PET-OMat-S (machine-learned potential) predicts that monoclinic ordered Ba1.5Ca0.5LaN2 [Pm] (remark: doubtful: it includes the strain energy of another functional's geometry) has an alloy formation enthalpy from the R-3m parent compounds Ca2LaN2 and Ba2LaN2 of 2.248 meV atom⁻¹.